Calculated properties

Q: What does r²SCAN give for SrY$_4$Al$_5$ in P4/mmm?
A: The worst-axis ρ$_{0λ}$ is 60.1 ×10⁻¹⁶ Ω m².

Task: estimate the r²SCAN result for LaMgSn in P6$_3$/mmc.
Answer: worst-axis ρ$_{0λ}$ 85.6 ×10⁻¹⁶ Ω m²

Q: What does r²SCAN give for V$_{13}$Al$_3$ in Amm2?
A: The worst-axis ρ$_{0λ}$ is 19.9 ×10⁻¹⁶ Ω m² and the transport spin polarization is 11 %.

Q: What does r²SCAN give for Zr$_5$Zn$_4$In in P4/mmm?
A: The worst-axis ρ$_{0λ}$ is 96.7 ×10⁻¹⁶ Ω m².